{"formula": "MgZnO2", "sg": "P4/mmm", "xc": "PBEsol", "ΔE vs. C2/m order [meV per atom]": -1.171}